At the PBE0-D3(BJ)//ωB97X-D3(BJ) level, the reactant complex of the gas-phase oxidative addition Ir(acac)(CO) + CH3OH → IrH(CH3O)(acac)(CO) (singlet; acac: acetylacetonate) (remark: not checked against measurements) shows a relative enthalpy ΔH at 298 K (isolated reactants taken as zero) of -132.6 kJ/mol. According to ωB97M-V//ωB97X-D3(BJ), the initial adduct of MoCl5 with Si(OOH)(OSiH3)3 in their gas-phase reaction to form Mo(OOSi(OSiH3)3)Cl4 and HCl (doublet; second reactant: a molecular model of a hydroperoxide; surface modeled: silica) (remark: not checked against measurements) has a relative enthalpy ΔH at 298 K (isolated reactants taken as zero) of -71.8 kJ/mol. According to PBE0-D3(BJ)//ωB97X-D3(BJ), a reaction intermediate of RhCl(CO)2(g) + SiH2Cl2(g) → Rh(SiHCl2)(CO)2(g) + HCl(g) (S = 0, has the new Rh–Si bond and the Rh–Cl bond to be cleaved, lacks the other reacting bonds) (remark: not checked against measurements) has a relative enthalpy ΔH at 298 K (isolated reactants taken as zero) of -89.7 kJ/mol. At the r2SCAN-D4//ωB97X-D3(BJ) level, the product complex of the gas-phase silylation Mo(N(CH3)2)4 + SiH4 → Mo(N(CH3)2)3(SiH3) + HN(CH3)2 (multiplicity: singlet) (remark: not checked against measurements) shows a relative enthalpy ΔH at 298 K (isolated reactants taken as zero) of 29.5 kJ/mol. At the ωB97M-V//ωB97X-D3(BJ) level, the product complex of the gas-phase ligand exchange GaF3 + BCl3 → GaClF2 + BCl2F (singlet) (remark: not checked against measurements) shows a relative enthalpy ΔH at 298 K (isolated reactants taken as zero) of -126.6 kJ/mol. According to ωB97M-V//ωB97X-D3(BJ), the initial complex formed between RhCl(PF3)2 and HCOOH in the gas phase before protolytic cleavage to Rh(HCOO)(PF3)2 and HCl (multiplicity: singlet) (remark: not checked against measurements) has a relative enthalpy ΔH at 298 K (isolated reactants taken as zero) of -128.9 kJ/mol. According to PW6B95-D3(BJ)//ωB97X-D3(BJ), the product complex of the gas-phase reaction MoOCl4 + Si(OCH3)(OSiH3)3 → MoO(OSi(OSiH3)3)Cl3 + CH3Cl (singlet; second reactant: a molecular model of a methoxy group; surface modeled: silica) (remark: not checked against measurements) has a relative enthalpy ΔH at 298 K (isolated reactants taken as zero) of -91.5 kJ/mol. At the r2SCAN-D4//ωB97X-D3(BJ) level, the reactant complex of the gas-phase abstraction Ir(EtCp)(chd) + OH → Ir(cyclo[C(CHCH3)CHCHCHCH])(chd) + H2O (doublet; chd: 1,3-cyclohexadiene) (remark: not checked against measurements) shows a relative enthalpy ΔH at 298 K (isolated reactants taken as zero) of -88.9 kJ/mol.